Simulation summary

Task: estimate the LC-ωPBE-D3(BJ)/SMD//B3LYP-D4 result for the aqueous cleavage of the Si-O bond of Si(OH)3-OC2H5 (a cluster model of deposited SiO2) by water (helped by H3PO4) (microsolvated by 3 extra waters, 1 mol/L etchant, associative route, not the most favorable path found) (remark: this method missed its lab check).
Answer: Gibbs energy barrier at 25 °C (largest rise from the reactants or any minimum reached first) 69.6 kJ/mol

Task: estimate the r2SCAN meta-GGA result for an additional He atom in a-Ta36Si14N50 (in one cell, at the most stable site, with nearby atoms N 2.31, Ta 2.34, N 2.35, N 2.44, N 2.45, Ta 2.73 Å away) (remark: a most stable site has a host atom moved to another place, and a lower one may have been missed; a learned potential made the glass).
Answer: Bader charge of He -0.05 e, rough partial volume of He 2.9 Å³ and largest displacement of a host atom (one of N) 1.66 Å

Q: What does r2SCAN-D4/SMD//B3LYP-D4 give for the aqueous cleavage of the Si-H bond of SiH(SiH3)(OH)-H (a cluster model of silicon) by water (3 further explicit waters, in pure water, associative path) (remark: this method missed its lab check; the change with temperature is unreliable)?
A: The log10 of the Eyring rate per bond in s⁻¹ (80 °C, in pure water) is -0.3 and the log10 of the Eyring rate per bond in s⁻¹ (160 °C, in pure water) is 0.6.

Task: estimate the PW6B95-D3(BJ)//ωB97X-D3(BJ) result for the oxidative addition reaction RuH2(PF3)3 + CH3CH2I → RuH2(C2H5)I(PF3)3 in the gas phase (remark: the same calculation in ωB97M-V missed its lab check on activation energies; backside and radical paths weren't searched).
Answer: activation enthalpy at 298 K (from separated reactants, singlet path) 61.1 kJ/mol

Q: What does r2SCAN+rVV10 give for the reaction Si2Cl6 → SiCl3* + SiCl3* (dissociative adsorption; SiCl3 = trichlorosilyl) on bare anatase TiO2(101) (1.16 nm² cell) (remark: so low a frequency is only rough)?
A: The lower bound on the transition state's imaginary frequency is 187 cm-1.

Task: estimate the RPBE//r2SCAN+rVV10 result for the reaction Sn* + 4 F* + 2 Htfac(g) → Sn vacancy + SnF2(tfac)2(g) + 2 HF(g) (tfac = trifluoroacetylacetonate) at a top Sn atom (originally bonded to 6 F) on SnF4(001) (1.65 nm² supercell) (remark: r2SCAN+rVV10 missed its lab check on which materials etch).
Answer: overall reaction energy per atom removed 1.47 eV

Task: estimate the r2SCAN+rVV10 result for B2H6 at the clean hexagonal La2O3(0001) surface (coverage 0.83 per nm², reacted: 1 of its B on 1 O, 3 of its H on 1 La, 1 of its B on 1 La, rearranged, and in the adsorbate 1 B-H bond opened) (remark: not checked against measurements; other products may be lower).
Answer: reactive adsorption energy from the gas (negative if exothermic) -1.78 eV

Q: What does HSE06 on r2SCAN geometries give for an In atom (neighbours O at 2.03, 2.09, 2.10, 2.17 and 2.22 Å; nearest metal In at 3.14 Å; 2.25 Å from the defect) at an O vacancy with one H 2.9 Å away (charge 0; as H on metal; the missing O was bonded to 3 In and 1 Zn; the metals nearest to the vacant site are In at 2.1 Å, In at 2.2 Å, Zn at 2.3 Å, In at 2.3 Å and In at 3.6 Å) in amorphous In-Ga-Zn-O (In:Ga:Zn = 4:1:1) (remark: not checked against measurements; a learned potential made the glass; it may ionize in a larger cell; this method's Ga and In couplings were 30 to 70% too small in two measured radicals; the isotropic part lacks core polarization; this form is never the stable one in HSE06)?
A: The isotropic ¹¹⁵In hyperfine coupling is 292 MHz, the principal ¹¹⁵In hyperfine value (smallest in size) is 278 MHz, the principal ¹¹⁵In hyperfine value (middle in size) is 279 MHz and the principal ¹¹⁵In hyperfine value (largest in size) is 319 MHz.

Task: estimate the LAK with a full core hole on r2SCAN geometries result for an O atom (of a hydroxyl; neighbours In at 2.23 Å (which has 6 O), In at 2.30 Å (6 O), In at 2.48 Å (6 O); H at 0.974 Å; 0.97 Å from the defect) at interstitial H (charge +1; as a hydroxyl; nearest metals In at 2.6 Å, Zn at 2.7 Å, In at 2.8 Å, In at 2.8 Å and Ga at 2.9 Å) in amorphous In-Ga-Zn-O (In:Ga:Zn = 5:1:6) (1 eV smearing, energy calibration from the experimental ZnO peak position) (remark: such values missed their lab check; a learned potential made the glass).
Answer: onset of the O K-edge absorption (where the cross-section reaches 0.25 Mb) 533.43 eV, centroid of the O K-edge absorption (over 528 to 548 eV) 538.97 eV, peak energy of the O K-edge absorption (1st of 2 peaks) 535.6 eV and peak energy of the O K-edge absorption (2nd of 2 peaks) 538.7 eV

Task: estimate the r2SCAN+rVV10 result for the band of the bend of OH bonded to Si (one mode per cell) at the reacting site after the step O-H* + O-SiMe2(NMe2)* → (O)2SiMe2* + HNMe2 (earlier: SiMe2(NMe2)2 binds at O-H and loses NMe2 as HNMe2) on amorphous SiO2 surface with 4.1 OH groups per nm² (1.5 nm² surface cell) (remark: not checked against measurements; one small patch, and a learned potential made the glass; the product may have lower forms).
Answer: infrared intensity (per cell, field normal to the surface) 48 km/mol

Q: What does r2SCAN ΔSCF on r2SCAN+rVV10 geometries give for an N atom (in C8H25N4Zr; bonded to H, 2 C and Zr) of reacted Zr(NMe2)4 (turned into C8H25N4Zr (with H from the slab, on O)) on amorphous Al2O3 with a surface OH density of 7.2 nm⁻² (surface coverage 0.45 nm⁻²) (remark: its lab check passed, but had no case like this; one small patch, and a learned potential made the glass; the surface is metastable, as it has a lower form; other products may be lower)?
A: The core-level N 1s binding energy (from the vacuum level of the adsorbate-free surface, calibrated to one measured line) is 404.43 eV.

Task: estimate the DD-RSH-CAM result for interstitial Ni in zinc-blende ZnS (F-43m) (remark: a lower state may be missing; this method missed its lab check on levels).
Answer: emission width at 300 K (electron capture at charge +2) 0.37 eV

Q: What does ωB97M-V//ωB97X-D3(BJ) give for the gas-phase protolysis WCl2I3 + HI → WClI4 + HCl (remark: this method missed its lab check on transition metals' reaction enthalpies; strong spin-orbit coupling is left out)?
A: The reaction enthalpy at 298 K is 6.2 kJ/mol, the Gibbs energy of reaction at 100 °C and 1 bar is 9.8 kJ/mol, the Gibbs energy of reaction at 200 °C and 1 bar is 11.1 kJ/mol, the Gibbs energy of reaction at 300 °C and 1 bar is 12.4 kJ/mol and the Gibbs energy of reaction at 400 °C and 1 bar is 13.7 kJ/mol.

Q: What does HSE06 hybrid DFT give for an Ag_Ga center in zincblende gallium monophosphide (remark: this charge state isn't settled)?
A: The distance from the Ag atom to its nearest neighbour, P (charge +1) is 2.41 Å, the displacement of the Ag atom from the lattice site (charge +1) is 0.04 Å, the distance from the Ag atom to its nearest neighbour, P (charge 0) is 2.41 Å, the displacement of the Ag atom from the lattice site (charge 0) is 0.06 Å, the distance from the Ag atom to its nearest neighbour, P (charge -2) is 2.39 Å and the displacement of the Ag atom from the lattice site (charge -2) is 0.04 Å.

Q: What does B3LYP-D4/C-PCM give for the reaction in water in which the HO2⁻ anion oxidizes the Si–H bond of SiH(OH)2-H (reactants plus 3 explicit H2O, etchant conc. 1 M, multistep oxidative route) (remark: this method missed its lab check)?
A: The Gibbs energy rise at 25 °C (between the two points that set ωB97M-V's barrier) is 62.4 kJ/mol.

Q: What does DFT (PBEsol) give for diffusion of the pair of substitutional Cu and a vacancy on Ni sites along the coincidence interface of NiAl(110) with Si-terminated 3C-SiC(111) (matched at 10:14 surface cells, rotated by 10.9°, SiC strained by 1.4% and -0.6%) (remark: the same calculation in r2SCAN missed its lab check; an idealized interface)?
A: The segregation energy from the same defect in bulk NiAl (negative if bound) is -0.35 eV.

Task: estimate the DD-PBE0 on HSE06 geometries result for the Y_Hf–Ta_Hf pair in HfO2 (hafnium(IV) oxide) (Pca21) (defect charge -1, electron spin 1/2, point symmetry ~C1) (remark: the electron may be partly the host's own).
Answer: net spin on all the Hf atoms 0.06 electrons, net spin on all the O atoms 0.23 electrons, net spin on all the Ta atoms 0.70 electrons and net spin on all the Y atoms 0.00 electrons

Task: estimate the r2SCAN+rVV10//rev-vdW-DF2 result for *CH2NH → *CH2N + *H on the Co/Si-terminated CoSi2(110) facet (remark: the same calculation in rev-vdW-DF2 missed its lab check).
Answer: activation barrier from the adsorbed reactant 1.26 eV and energy of the transition state relative to the gas-phase reactant -0.89 eV

Task: estimate the r2SCAN with HSE06 band edges result for a Re_Sc center in cubic scandium sesquioxide (Ia-3) (substitutional site 8a, coordination number 6 with O ligands, mean bond length at the site 2.12 Å) (remark: spin-orbit coupling matters here, and is left out; less sure for a partly filled d or f shell; a charge may not be stable; the host's gap may be too narrow).
Answer: transition level above valence band (0/-1) 5.02 eV, transition level below conduction band (0/-1) 0.67 eV, transition level above valence band (-1/-2) 5.13 eV and transition level below conduction band (-1/-2) 0.56 eV

Task: estimate the RPBE//rev-vdW-DF2 result for the reaction SiCH3* + H* → CH4* + Si* on Si/Ti-terminated C54-TiSi2(131) (axes a < b < c).
Answer: activation barrier from the separately adsorbed reactants 2.12 eV

Q: What does r2SCAN meta-GGA give for a K_V center in V2AlC (vanadium aluminium carbide) (P63/mmc) (remark: not checked against measurements)?
A: The solution energy (against bulk K and bulk V) is 7.73 eV.

Q: What does HISS give for a regular Si-O bond near the interface of HfSiO4 on Si(001) (0.1 Å into the Si from interface 1, the upper (001) face of Si against HfSiO4, total charge 0, reaction: Si-O + H2 → Si-H + H-O) (remark: one path at one site in one model; not checked against measurements)?
A: The forward barrier is 2.17 eV, the reverse barrier is 1.17 eV and the reaction energy (final less initial state) is 1.00 eV.

Q: What does HSE06 + one-dimensional multiphonon theory give for a Se_O center in β-gallium sesquioxide (C2/m) (at the O site with 3 Ga neighbors (average distance 1.91 Å), spin moment 0 μB in the +4 charge state and 1 μB in the +3 charge state, with the +4 charge state in a metastable structure) (remark: it has rearranged away from the named sites; one charge is never the lowest (negative U); an unsure charge correction; the carrier changes its orbital on the way; from an extrapolated curve; depends on where the coupling is taken; such values missed their lab check badly, and real capture can be far faster)?
A: The direct multiphonon capture cross-section at 300 K (electron capture at charge +4) is 4.1e-14 cm², the direct multiphonon capture cross-section at 150 K (electron capture at charge +4) is 6.5e-14 cm², the direct multiphonon capture cross-section at 450 K (electron capture at charge +4) is 3.5e-14 cm², the direct multiphonon capture coefficient at 300 K (electron capture at charge +4) is 9.3e-07 cm³/s and the activation energy of the capture cross-section near 300 K (electron capture at charge +4) is -0.01 eV.

Q: What does PBEsol on r2SCAN geometries give for one impact of a neutral 50 eV Ar atom on pristine W(110) (incident angle 30° (0° = normal), undeflected path 1.73 Å from one W and 0.96 Å from a second, both in the topmost layer, sample at 0 K, frame with the highest force on the projectile) (remark: not checked against measurements; one trajectory, not a mean)?
A: The potential energy (relative to the slab at rest and the projectile far away) is 32.01 eV.

Task: estimate the HSE06 hybrid DFT result for the Zn_In–N_O pair in c-diindium trioxide (charge +3, spin 1/2, on the In site with 6 O at a mean 2.19 Å, about C1 symmetry, nucleus: N with 2 O at 1.33 Å and 1 Zn at 1.93 Å, part of the defect and with the most spin).
Answer: principal ¹⁴N hyperfine value (smallest in size) 5.60 MHz, principal ¹⁴N hyperfine value (middle in size) 6.69 MHz, principal ¹⁴N hyperfine value (largest in size) 116 MHz and core-polarization part of the isotropic ¹⁴N hyperfine coupling -36.1 MHz

Task: estimate the r2SCAN on r2SCAN+rVV10 geometries result for the reaction Zr-O + H2 → Zr-H + H-O of one molecule with one Zr-O bond in Zr2Al2O7 glass (single reaction site chosen for low E_product, 2 Å bond, first shell of attacked Zr: 6 O, of leaving O: 3 Zr, θ at O = 103° and 126° relative to the bond) (remark: the same calculation in r2SCAN+rVV10 missed its lab check on reaction energies; a learned potential made the glass; other bonds change too; the search is unsure in glasses with a metal; the attacked bond doesn't fully break).
Answer: reaction energy (from the free gas and the empty glass, negative if favourable) 0.66 eV

Task: estimate the RPBE//rev-vdW-DF2 result for H abstraction from SiH(CH3)3* forming Si(CH3)3* and H* on Mo(110) functionalized with 2.3 acac per nm² (1.75 nm² cell, acac: acetylacetonate) (remark: the layer has a lower arrangement that the search missed; the reactant is unbound in this method, so this means little).
Answer: activation barrier from the adsorbed reactant 1.51 eV

Q: What does TASK give for an As vacancy near the pseudomorphic In0.5Al0.5As/In0.5Ga0.5As(001) interface (9.5 Å into In0.5Ga0.5As from interface 2, local environment 2 Ga + 2 In) (remark: one site in one model; one charge is only metastable; the defect moves or rebonds away from this site; not converged with the cell's size; the same calculation in HSE06 missed its lab check)?
A: The transition level above valence band of In0.5Ga0.5As (-1/-3) is 1.03 eV and the transition level above valence band of In0.5Ga0.5As (-2/-3) is 0.96 eV.

Task: estimate the RPBE//r2SCAN+rVV10 result for the etch step (*N)3Si(NH2) + HF(g) + H2O(g) → (*N)2SiF(NH2) + *NH + H2O(g) (HF breaking the Si-N back bond, with H2O as the proton's relay) on amorphous Si3N4 substrate covered with NH2 at 4.3 per nm² and NH at 4.3 per nm² (reacting Si initially has N nearest neighbors at 1.72, 1.75, 1.77 and 1.77 Å and loses its bond to the one at 1.77 Å, 1.16 nm² cell) (remark: r2SCAN+rVV10 missed its lab check on barriers; a higher saddle may lie on the way; a lower path may exist; its edge-sharing tetrahedra may be unusually reactive; one patch of a glass that a learned potential made; one site of one small amorphous model; the product has a lower form; the surface is metastable, as it has a lower form).
Answer: reverse barrier (from the adsorbed products) 1.77 eV

Q: What does HSE06 on r2SCAN geometries give for an In atom (bonded to 6 O; 3.68 Å from the defect) at an O vacancy (charge +2; the missing O was bonded to 2 In and 2 Zn; nearest metals Zn at 2.1 Å, In at 2.3 Å, Zn at 2.5 Å, In at 3.0 Å and In at 3.6 Å) in amorphous In-Zn oxide (In:Zn = 1:1) (remark: such values missed their lab check, which had only other elements; a learned potential made the glass; includes a lasting rearrangement of the glass)?
A: The quadrupole coupling C_Q of ¹¹⁵In is -58 MHz.

Q: What does r2SCAN meta-GGA give for an additional Br atom in a-Ti35Si22N43 (averaged over structural models, ZPE neglected) (remark: not checked against measurements; a site's energy may be too low, if the glass itself settled; a saddle's energy may be too low, if the glass itself settled; a most stable site has a host atom moved to another place, and a lower one may have been missed; leaves out a cell with no converged saddle; for H in metallic glasses such barriers are mostly above the measured ones; a learned potential made the glass)?
A: The activation energy of diffusion is 4.88 eV.

Task: estimate the RPBE//rev-vdW-DF2 result for the reaction SiCH3* + H* → CH4* + Si* on Si-terminated tetragonal MoSi2(112) precovered with 14.5 O per nm² (supercell area of 1.24 nm²) (remark: the surface itself rearranges; the layer rearranges into a higher form than its reference, and a lower one may exist; the layer has a lower arrangement that the search missed; may include a further rebuilding of the surface).
Answer: reverse activation barrier from the separately adsorbed products 2.06 eV